compound; space group; case; method; remark; result
intermetallic TiRuAl5; P4/mmm; substitutional Hf impurity at the Ti site (Hf_Ti), 1 in every 4 substituted; DFT-LDA; -; density of states within about 0.4 eV of the Fermi energy 0.425 states/eV per atom
CGeSi6; R3m; (11-20) surface plane, 9.2-Å-thick slab; HSE; doubtful; calculated band gap 0.28 eV
intermetallic Ti6V6Mn2Cu; Fmmm; -; r²SCAN; -; "ρ 6.030 g/cm^3; nearest-neighbor distance averaged over all atoms 2.532 angstrom; cell length a 4.309 angstrom; b 12.87 angstrom; cell parameter along the c axis 15.22 angstrom; Mn–neighbour distance averaged over the 8 closest atoms 2.590 angstrom"
ordered Hf0.5Ti1.5Sn; Amm2; -; r²SCAN; -; cell volume per atom 19.2 Å³/atom
Pb4SnSSe4; C2/m; -; r²SCAN; -; calculated smallest valence-to-conduction band gap at the same k-point 0.387 eV
As3Cs2PRu4; Amm2; -; r²SCAN; -; bulk modulus 43 GPa
intermetallic Sc4WRu5; P4/mmm; (110) surface plane, 4.4-Å-thick slab; PET-MAD-S 1.6 (machine-learned potential); -; surface energy per unit area 2.17 J/m2
ordered PtS0.75Te1.25; P3m1; -; HSE03; -; density of states within about 0.4 eV of the Fermi energy 0.280 states/eV per atom
AsGaIn2P2; I-4m2; (100) surface plane, 6.1-Å-thick slab; HSE; -; calculated smallest valence-to-conduction band gap at the same k-point 1.392 eV
HfMn4As2; P42/mnm; (100) surface, 6.9 Å film; GGA-PBEsol; doubtful; "nearest-neighbor distance averaged over all atoms 2.436 angstrom; extent of the slab's atomic coordinates along the surface normal 6.547 angstrom; shortest interatomic distance d_min 2.357 angstrom"
intermetallic Fe2Pd8Al; C2/m; -; EAM (force field); -; cell volume per atom 14.3 Å³/atom
BrF2KPb; Cmcm; (110) surface plane, 10.8-Å-thick slab; HSE; -; "nearest-neighbor distance averaged over all atoms 2.572 angstrom; extent of the slab's atomic coordinates along the surface normal 9.489 angstrom; shortest interatomic distance d_min 2.288 angstrom"